First-principles data

Formula  Symmetry  System  Method  Remark  Surface energy [J/m²]
MgZn2Se2Te  No. 44  (100) facet, film 4.1 angstroms in thickness  PET-OMat-S (machine-learned potential)  -  0.21
NbVSb4  Cm  (010) surface, 5.4 Å film  HISS  doubtful: it includes the strain energy of another functional's geometry  1.24
Hg2SSe  No. 122  (110) facet, film 12.7 angstroms in thickness  PET-OMAD-S (machine-learned potential)  -  0.19
MnCo4Al5  P4/mmm  (110) surface, 8.0 Å film  optPBE-vdW  doubtful: it includes the strain energy of another functional's geometry  2.12
NaCd2InS4 (sodium cadmium indium sulfide)  No. 121  (100) facet, film 6.0 angstroms in thickness  r2SCAN  -  0.59
intermetallic Co5NiCu  No. 160  (11-20) facet, film 6.1 angstroms in thickness  PET-OMat-S (machine-learned potential)  -  2.35
Mo2RhNi  I4/mmm  (100) surface, 7.5 Å film  PBEsol  -  2.93
intermetallic Co3Cu2Al2  No. 160  (11-20) facet, film 3.9 angstroms in thickness  N12  doubtful: it includes the strain energy of another functional's geometry  1.84